## hcp Mg [P63/mmc], +1% biaxial strain in the (0001) plane
PET-OMat-S (machine-learned potential) results
min. optical phonon freq. at Γ (imag. as negative): 132.0 cm^-1

## ordered Ba0.5Ca0.5Mg2Bi2 [No. 67]
LDA results
remark: doubtful: it includes the strain energy of another functional's geometry
ΔE_f: -0.57 eV atom⁻¹